Calculated properties

## MgScSe2 (P-3m1), neutral Se interstitial, 36-atom cell
HSE12s results
D(E) averaged from about 0.4 eV below to about 0.4 eV above E_F: 0.218 states/eV per atom